At the r²SCAN+U level, Sn2MnZnO6 (R3, #146) shows a modulus of rigidity of 53.2 GPa, a Young's modulus E of 144 GPa, a Poisson ratio (ν) of 0.35, a crystal density of 6.41 g/cm^3, a B of 157 GPa and a Ranganathan–Ostoja-Starzewski anisotropy index of 1.4.

According to DFT-r2SCAN, Ta8Mn (I4/mmm) has a Ta–Mn nearest-neighbor distance of 2.80 Å and a nearest-neighbour spacing d(Ta–Ta) of 2.82 Å.

At the DFT-r2SCAN level, FeLa3Si3 (C2/m, #12) shows a net magnetic moment μ of 0.00 Bohr magnetons per atom.

At the r²SCAN+rVV10 level, Cd2Na2CsCl7 (I4/mmm, #139) shows an electron occupation of the 5p subshell per cesium atom of 6.0, an occupied Cs 5p band centre relative to the VBM of -5.72 eV, an electron occupation of the 4d subshell per cadmium atom of 10, an occupied Cd 4d band centre relative to the VBM of -6.58 eV, an electron occupation of the 3p subshell per chlorine atom of 5.7 and an occupied Cl 3p band centre relative to the VBM of -1.22 eV.

According to DFT-r2SCAN, GaZn3Ag4Ba2 (P-4m2, #115) has an electron occupation of the 4s subshell per gallium atom of 1.6, a mean energy of the filled gallium 4s states measured from the Fermi level of -5.95 eV, an electron occupation of the 4p subshell per gallium atom of 2.9 and a mean energy of the filled gallium 4p states measured from the Fermi level of -2.17 eV.

According to DFT-r2SCAN, GaAu4Ag2 (Cmmm, #65) has a Vzz(Ag) of -5.59 ×10²¹ V/m², a ηQ(Ag) of 0.84, a Vzz(Ga) of 5.69 ×10²¹ V/m², a ηQ(Ga) of 0.13, a magnitude of the Ga quadrupole coupling constant of 23.5 MHz and a highest Ga NQR frequency of 11.8 MHz.

At the r²SCAN shifted to the HSE06 gap level, Rb2HAsO4·2H2O (P21/c, #14) shows a photon energy at which the direct absorption coefficient reaches 1 μm⁻¹ of 6.60 eV, a theoretical onset–gap separation (E_onset − E_gap) of 0.55 eV, a photon energy at which the direct absorption coefficient reaches 10 μm⁻¹ of 7.16 eV, a 589 nm absorption coefficient due to k-conserving transitions of 0.00 per μm and a theoretical maximum power conversion efficiency of a 0.5 μm thick solar cell from direct absorption of 0.0 %.

According to DFT-r2SCAN, MnZn6Ga (Amm2) has a D(EF) of 0.31 per eV per atom.

According to DFT-r2SCAN, Sn3Y2Sb (I41/amd, #141) has an absorptive part of the interband relative permittivity at 3 eV of 15 and an absorptive part of the interband relative permittivity at 5 eV of 8.7.

At the DFT-r2SCAN level, SnRuLa (Pnma, #62) shows a Vzz(La) of 21.6 ×10²¹ V/m², a ηQ(La) of 0.08, a magnitude of the La quadrupole coupling constant of 108 MHz, a highest La NQR frequency of 23.1 MHz, a Vzz(Ru) of 15.6 ×10²¹ V/m² and a ηQ(Ru) of 0.37.

At the DFT-r2SCAN level, Mg2NiIn3 (Cmcm) shows an unscreened Drude plasma frequency ħω_p of 4.27 eV, a minimum unscreened plasma energy over polarizations of 3.62 eV, an energy of the lowest plasmon mode of 11.86 eV, a plasmonic FOM (−Re ε/Im ε) at 633 nm of 0.15, an absorptance averaged over the solar spectrum in the opaque limit of 32 % and a T_lum (film thickness 10 nm) of 13 %.

According to DFT-r2SCAN, GaTi6P2 (P-62m, #189) has a Ti 3d contribution to N(EF) in states per eV per Ti atom of 0.48, a Ga 4s contribution to N(EF) in states per eV per Ga atom of 0.008, a Ga 4p contribution to N(EF) in states per eV per Ga atom of 0.051 and a P 3p contribution to N(EF) in states per eV per P atom of 0.045.

According to DFT-r2SCAN, Sr2PN3 (Cmcm, #63) has a Vzz(Sr) of 6.68 ×10²¹ V/m², a ηQ(Sr) of 0.72, a magnitude of the Sr quadrupole coupling constant of 49.3 MHz, a highest Sr NQR frequency of 7.86 MHz, a Vzz(P) of -6.83 ×10²¹ V/m² and a ηQ(P) of 0.42.

According to DFT-r2SCAN, AuAg3La6 (P21/m, #11) has a mean Bader atomic volume of lanthanum of 27.4 Å3, a mean Bader atomic volume of silver of 32.2 Å3 and a mean Bader atomic volume of gold of 36.9 Å3.

According to DFT-r2SCAN, Y3Mg3PtAu2 (P-62m) has a mean Bader atomic volume of yttrium of 16.9 Å3, a mean Bader atomic volume of magnesium of 7.5 Å3, a mean Bader atomic volume of platinum of 45.8 Å3 and a mean Bader atomic volume of gold of 40.4 Å3.

At the r²SCAN+rVV10 level, SnBaAs (P4/nmm, #129) shows a real part of the dielectric function at 633 nm of 2.6 and an ε″(633 nm) of 9.9.